Simulation summary

We ran r2SCAN on Zn₇S₄Se₃ (R3m, rhombohedral) and found that its hole mass (harmonic mean over directions) is 0.436 m_e. We ran r2SCAN on GaInCdSe₂Te₂ (C2, monoclinic) and found that its mean electron mass is 0.16 m_e. When Ti2InC (P63/mmc) (+3.6% biaxial strain in the (10-10) plane) is calculated with r2SCAN, the electron-phonon coupling constant λ is 0.149 and the electrons' mean free path at 300 K is 15.33 nm. We ran HSE06 on Au₂MgCa (P4/mmm, tetragonal) and found that its bulk modulus is 63 GPa. We ran PBEsol on ZnCd2Al3Bi3S3 (Cm) and found that its energy of formation is -0.29 eV/atom. We ran MACE-MPA-0 (machine-learned potential) on Cu₃Cr (Fm3̄m, cubic) (remark: not the ground state; without LO-TO splitting) and found that its top optical phonon is 234 cm-1. When ordered VI₁.₂₅Br₀.₇₅ (Cm, monoclinic) is calculated with BEEF-vdW (remark: not the ground state), the net moment is 1.00 μB/atom. We ran r2SCAN on ScAlNAs (R3m) (on the lattice of GaAlNAs) and found that its density of states within about 0.2 eV of the Fermi level is 0.082 states/eV per atom. When Pd₂PtTi (P4/mmm, tetragonal) is calculated with HSEsol+SOC, the density of states within about 0.2 eV of the Fermi level is 0.199 states/eV per atom and the mean Fermi velocity is 3.894 10⁵ m/s. We ran HSE06 on Al₆Si₅ (R3̄c, rhombohedral) (-1.6% (0001) biaxial strain) and found that its lowest optical phonon at the zone centre (negative if imaginary) is 73.05 cm⁻¹. We ran PBEsol on BeGePAs (I2₁2₁2₁, orthorhombic) and found that its energy of formation is -0.21 eV/atom. When barium zinc oxysulfide (P6₃mc, hexagonal) is calculated with HSE06+BSE, the refractive index at 589 nm with excitons is 2.395.